With LAK on r2SCAN geometries, we obtain for an O atom (bonded to 1 In, 2 Ga and 1 Zn; to 1 In, 1 Ga and 1 Zn without the defect; 2.75 Å from the defect) at an O vacancy holding two H (charge +2; as one H on metal and a hydroxyl; the missing O was bonded to 1 In, 1 Ga and 2 Zn; nearest metals Ga at 1.8 Å, Zn at 2.1 Å, In at 2.3 Å, Zn at 2.5 Å and Zn at 3.3 Å) in amorphous InGaZnO4 generated with a cooling rate of 270 K/ps (remark: such values missed their lab check; a learned potential made the glass) a ¹⁷O quadrupole coupling constant (C_Q) of 3.03 MHz.